Cu3SbTe4 (space group I-42m, tetragonal) by DFT (r2SCAN) => net magnetization 0.0 Bohr magnetons per atom
Co3Ir (space group P2/c, monoclinic) by DFT (r2SCAN) => net magnetization 1.5 Bohr magnetons per atom
Ca2ScAlO5 (space group Pnma) by DFT (r2SCAN) => net magnetization 0.0 Bohr magnetons per atom
ortho-II YBCO6.5 by DFT (r2SCAN) => net magnetization 0.0 Bohr magnetons per atom
WPd (space group Pmma) by DFT (PBEsol) => net magnetization 0.0 Bohr magnetons per atom
RbHf2Zr2N5 (space group P63/mmc) by DFT (r2SCAN) => net magnetization 0.0 Bohr magnetons per atom
Sc2Ti6N7 (space group Fm-3m, cubic) by DFT (r2SCAN) => net magnetization 0.0 Bohr magnetons per atom
Li3Ba4ZrSi4 (space group P-42m) by r2SCAN+rVV10 => net magnetization 0.0 Bohr magnetons per atom
SmPS4 (space group I4_1/acd, tetragonal) by DFT (r2SCAN) (remark: 4f moments left out) => net magnetization 0.0 Bohr magnetons per atom
lithium azide (LiN3) (space group C2/m, monoclinic) by DFT (r2SCAN) => net magnetization 0.0 Bohr magnetons per atom
Y2Al2Si2As (space group R-3m, rhombohedral) by r2SCAN+rVV10 => net magnetization 0.0 Bohr magnetons per atom
anorpiment (arsenious sulfide) (space group P-1, triclinic) by r2SCAN+rVV10 => net magnetization 0.0 Bohr magnetons per atom
ordered ZnSe0.25S0.75 (space group P-43m, cubic) by DFT (r2SCAN) => net magnetization 0.0 Bohr magnetons per atom
BaGeSiO5 (space group P2_1/c, monoclinic) by hybrid DFT (HSE06) => net magnetization 0.0 Bohr magnetons per atom
K2Sc6Se3S6 (space group P-31m) by DFT (r2SCAN) => net magnetization 0.0 Bohr magnetons per atom
Cs4PdTe2Br2 (space group Cmmm) by r2SCAN+rVV10 => net magnetization 0.0 Bohr magnetons per atom
Sr4U2O9 (space group P2_1/c, monoclinic) by r2SCAN+U (remark: the magnetic order is undecided) => net magnetization 0.1 Bohr magnetons per atom
BeWN2 (space group Pnnm) by DFT (r2SCAN) => net magnetization 0.0 Bohr magnetons per atom
TiTa11WSi3B14 (space group Pmmn, orthorhombic) by DFT (r2SCAN) => net magnetization 0.0 Bohr magnetons per atom
Fe4CoZn4 (space group I4/mmm, tetragonal) by DFT (r2SCAN) => net magnetization 1.4 Bohr magnetons per atom
PbGe7Si8S32 (space group P-4) by r2SCANh => net magnetization 0.0 Bohr magnetons per atom
Ti2Ta2O9 (space group Cmmm) by r2SCAN+U => net magnetization 0.0 Bohr magnetons per atom
Ta3V2Si3C (space group P6_3/mcm, hexagonal) by DFT (r2SCAN) (remark: the magnetic order is undecided) => net magnetization 0.0 Bohr magnetons per atom
Mg2Cd8Be10Se15S5 (space group Pc, monoclinic) by r2SCAN+rVV10 => net magnetization 0.0 Bohr magnetons per atom